cubic SrVO₃ (Pm3̄m, #221), +2.25% shear, axes [110] and [001] / DFT-PBEsol (remark: doubtful: the k-mesh, or the interpolation on it, may be too coarse) / spin polarisation near the Fermi level 13.74 % / largest spin moment on one atom 0.294 μB